Sr3Au2Al7 [R-3m] / PBEsol / formation energy: -0.42 eV/atom
Cd₃Zn₅Te₈ [#8], Cl replacing Te (ClTe) (site 6 of 8), substitution level 1/24 / PET-OMat-S (machine-learned potential) / substitution energy: -0.44 eV
Sn4Zn4Te3Se5 [Cmm2] / LDA (remark: doubtful: it includes the strain energy of another functional's geometry) / formation energy: -0.29 eV/atom
Ta4VGe3 [C2/c], neutral Ge-on-Ta antisite, 32-atom cell / HSE06 / density of states within about 0.4 eV of the Fermi level: 0.387 states/eV per atom